DFT results

Within hybrid DFT (HSE06), the La_Hf–Va_O center in monoclinic hafnium oxide (space group P21/c) (3-coordinate O site, mean O–Hf bond length 2.08 Å, spin-only moments 1 μB (charge 0) and 0 μB (charge -1)) is found to have a configuration-coordinate difference ΔQ between the q = 0 and q = -1 equilibrium geometries of 2.82 amu^½ Å and a maximum atomic displacement between charge states 0 and -1 of 0.16 Å. *AlHI → *AlI + *H on the Al/Rh-terminated RhAl(110) facet was studied in RPBE//rev-vdW-DF2 (remark: a bond is so stretched that an adsorbate may be little more than its pieces), where its activation energy from the adsorbed reactant equals 0.02 eV. The reaction SiH3CH3(g) → SiH3* + CH3* (dissociative adsorption) at the two atoms of one dimer (bare Si and bare Si) on otherwise H-terminated Si(001)-(2×1) (in-plane supercell area 2.36 nm²) was studied in transition-state theory on HSE06-D3(BJ)//r2SCAN+rVV10 with a ωB97M-V cluster correction (remark: r2SCAN+rVV10 missed its lab check on barriers), where its log10 of the rate constant in s⁻¹ from the adsorbed state at 800 °C equals 6.2 and its log10 of the rate constant in s⁻¹ from the adsorbed state at 1000 °C equals 7.2. Within r2SCAN+rVV10//rev-vdW-DF2, *CH3NCH2 → *CH3NCH + *H on the Al/Co-terminated CoAl(110) facet (remark: not checked against measurements; the slab's lower magnetic state isn't used) is found to have an energy change of the surface reaction, each species adsorbed on its own of -0.55 eV.